PBEsol gives a neutral C interstitial in Nb3Ir in Pm-3n (32-atom cell) a density of states within about 0.4 eV of the Fermi energy of 0.778 states/eV per atom.
PBEsol predicts that Mg₄AgAu₃ in Im3̄m, #229 has a density of states within about 0.4 eV of the Fermi energy of 0.287 states/eV per atom, a highest phonon frequency at q = 0 for the cell used in the calculation of 264.0 cm^-1 and an energy relative to the composition-weighted average of MgAu and MgAg in their Pm3̄m forms of -5.330 meV/atom.
r2SCAN gives a neutral carbon vacancy defect (site 1 of 3) in Zr₄WC₅ in R3̄m, #166 (simulation box of 30 atoms) a density of states within about 0.4 eV of the Fermi energy of 0.242 states/eV per atom.
PBE predicts that the (112̄0) face of NiAs-type chromium monotelluride in P6₃/mmc, #194 (film thickness 4.0 Å) (remark: doubtful) has a density of states within about 0.4 eV of the Fermi energy of 0.696 states/eV per atom and a near-EF spin polarization of 84.63 %.
PBE gives a neutral carbon vacancy defect (next to 2 Nb and 2 Si) in NbSi₂C₃ in I4̄m2, #119 (simulation box of 30 atoms) (remark: doubtful) a density of states within about 0.4 eV of the Fermi energy of 0.301 states/eV per atom.
BLYP gives ordered GaP₀.₅Sb₀.₅ in P3m1, #156 a density of states within about 0.4 eV of the Fermi energy of 0.061 states/eV per atom.
PBEsol gives gold on the ruthenium site in TaRuCoAl in P4mm, #99 (substituted fraction x = 1/8) a density of states within about 0.4 eV of the Fermi energy of 0.656 states/eV per atom.
PBE gives lead on the titanium site in TiSi₂TaC₄ in P3m1, #156 (substituted fraction x = 1/4) a density of states within about 0.4 eV of the Fermi energy of 0.234 states/eV per atom.
PBEsol predicts that a neutral zirconium vacancy defect (site 1 of 3) in Zr₆AlSiC₄ in P6̄m2, #187 (simulation box of 36 atoms) has a density of states within about 0.4 eV of the Fermi energy of 0.329 states/eV per atom.
PBEsol predicts that a neutral boron vacancy defect in LaCo₂B₂ in I4/mmm, #139 (simulation box of 25 atoms) has a density of states within about 0.4 eV of the Fermi energy of 0.584 states/eV per atom.
r2SCAN predicts that rock-salt ZrC in Fm-3m has a density of states within about 0.4 eV of the Fermi energy of 0.142 states/eV per atom.
PBEsol gives hafnium on the titanium site (site 3 of 5) in Ti₅RuAl₁₀ in P4mm, #99 (dopant: Hf, 20%) a density of states within about 0.4 eV of the Fermi energy of 0.513 states/eV per atom.